Task: estimate the r2SCAN result for L10 CoPt.
Answer: zz component of the Co electric-field-gradient tensor in its principal axis system -5.28 ×10²¹ V/m², η_Q(Co) 0.00, Co quadrupolar coupling constant C_Q (absolute value) 53.6 MHz and highest nuclear quadrupole resonance frequency of cobalt 11.5 MHz